{"compound": "ZnPt5Mg6", "space_group": "P2/m", "method": "r²SCAN", "volume-normalised absorption cross-section of a small spherical particle in water over 400–700 nm [μm²/μm³]": 19, "volume-normalised absorption cross-section of a small spherical particle in water over 700–1350 nm [μm²/μm³]": 3.8}
{"compound": "ZnNdPO", "space_group": "R-3m", "method": "r²SCAN", "main component Vzz of the EFG tensor at O [×10²¹ V/m²]": -1.25, "ηQ(O)": 0.00, "magnitude of e²qQ/h at the O site [MHz]": 0.773, "highest zero-field quadrupole resonance frequency of the O nuclei [MHz]": 0.232}